DFT results

Compound & Space group & Case & Functional & Remark & Result \\
\hline
In2Si2O7 & Fd-3m & - & GGA-PBE & - & enthalpy of formation -2.1 eV per atom \\
2H beta-GaSe & - & neutral gallium vacancy, 32-atom simulation cell, Se-rich chemical potentials & PBE+D3(BJ) & - & E$_{form}$ 1.4 eV \\
ordered K$_{0.5}$Na$_{0.5}$Ta$_{0.5}$Nb$_{0.5}$O$_3$ & R3m & - & GGA-PBEsol & doubtful & hole effective mass (harmonic mean over directions) 1.572 m₀ \\
hexagonal GaMn$_3$ (0001) surface & - & film 6.3 angstroms in thickness & GGA-PBEsol & not the ground state; doubtful & E$_{vac}$ − E$_F$ 4.7 eV \\